Computed values

DFT (PBE) run on 4H-silicon carbide, -2.4% equibiaxial strain in (0001) finished: hole conductivity effective mass (directional harmonic mean) = 0.726 m₀, strain energy per atom = 24.48 meV atom⁻¹, average in-plane normal stress (+ tensile, − compressive) = -15.39 GPa; vs observed: unstrained SiC (4H, P63mc): hole mass = 1 m_e (density-of-states)
DFT (PBEsol) run on ordered Hf0.5Zr0.5O2 (Pc), under 10 GPa pressure finished: hole conductivity effective mass (directional harmonic mean) = 1.576 m₀
DFT (PBE) run on Hf2BiLiO6 (I-42m) (remark: doubtful) finished: hole conductivity effective mass (directional harmonic mean) = 1.666 m₀
DFT (PBE) run on Cu3AgO2 (Cmce), -1% equibiaxial strain in (001) finished: hole conductivity effective mass (directional harmonic mean) = 0.475 m₀
r2SCAN meta-GGA run on Y3Sc2InN6 (P3m1) finished: hole conductivity effective mass (directional harmonic mean) = 0.621 m₀
DFT (PBEsol) run on ordered In0.5Ga0.25Al0.25P (P-4m2) finished: hole conductivity effective mass (directional harmonic mean) = 0.207 m₀
DFT (PBEsol) run on AlNO4 (P3121), +3% [0001]/[1-100] shear strain (remark: doubtful) finished: hole conductivity effective mass (directional harmonic mean) = 5.223 m₀
r2SCAN meta-GGA run on InGaO3 (R-3), +2.25% shear strain between [1-100] and [11-20] (remark: doubtful) finished: hole conductivity effective mass (directional harmonic mean) = 1.594 m₀
DFT-LDA run on orthorhombic barium titanate, -1.2% equibiaxial strain in (001) (remark: doubtful) finished: hole conductivity effective mass (directional harmonic mean) = 1.155 m₀
PBE+D3(BJ) run on Be4I5Br3 (P1), -1% biaxial strain in the (001) plane (remark: doubtful) finished: hole conductivity effective mass (directional harmonic mean) = 2.561 m₀
DFT (PBEsol) run on ordered AlAs0.5Sb0.5 (R3m) finished: hole conductivity effective mass (directional harmonic mean) = 0.168 m₀
DFT (PBEsol) run on ordered Sc0.6Ga0.4N (C2/m), -0.75% equibiaxial strain in (100) finished: hole conductivity effective mass (directional harmonic mean) = 0.435 m₀, strain energy per atom = 1.704 meV atom⁻¹, average in-plane normal stress (+ tensile, − compressive) = -3.309 GPa
DFT (PBE) run on Ba2ZrPbO6 (Fm-3m), -2% biaxial strain in the (001) plane (remark: doubtful) finished: hole conductivity effective mass (directional harmonic mean) = 1.270 m₀
DFT (PBEsol) run on ordered Cd0.8Hg0.2Te (Imm2) finished: hole conductivity effective mass (directional harmonic mean) = 0.080 m₀
GFN1-xTB (tight binding) run on GeSi6C7 (R3m) finished: hole conductivity effective mass (directional harmonic mean) = 0.919 m₀
DFT (PBEsol) run on ordered W0.5Mo0.5Se1.5Te0.5, two-dimensional (2D) nanosheet, uniaxial ΔL/L_0 = -0.75% along the in-plane direction orthogonal to a shortest lattice vector finished: hole conductivity effective mass (directional harmonic mean) = 0.582 m₀, strain energy per atom = 0.655 meV atom⁻¹, σ_2D (uniaxial, tensile positive) = -0.850 N/m